formula; symmetry; system; functional; result
LuIn2Al; No. 123; -; HSE12s; "N(E) within ~0.2 eV of E_F 0.491 states/eV per atom; G_VRH 35.60 GPa; E_Hill 90.08 GPa; elastic stiffness c11 116.3 GPa; elastic stiffness c12 37.59 GPa; elastic stiffness c13 40.39 GPa"
YNi3ZnAl; No. 10; lattice parameters set to CaNi3ZnAl values; HSE12s+SOC; N(E) within ~0.2 eV of E_F 0.470 states/eV per atom
Zr2PdNiCu2In2; P-4m2; -; LDA; N(E) within ~0.2 eV of E_F 0.429 states/eV per atom
NbNi3; No. 59; +1% [010] uniaxial strain; v2-sregTM; N(E) within ~0.2 eV of E_F 0.665 states/eV per atom
Nb2BSb; No. 194; lattice parameters set to Nb2BAs values; r²SCAN; N(E) within ~0.2 eV of E_F 0.300 states/eV per atom
Ti2TaPd; No. 123; -; LAK; "N(E) within ~0.2 eV of E_F 0.838 states/eV per atom; mean Fermi speed 4.072 10⁵ m/s"
LuCo2Ge2; I4/mmm; -3% uniaxial strain along [001]; SCAN; N(E) within ~0.2 eV of E_F 0.547 states/eV per atom
PdAl; No. 221; lattice parameters set to PdCu values; WC; "N(E) within ~0.2 eV of E_F 0.294 states/eV per atom; mean Fermi speed 10.29 10⁵ m/s"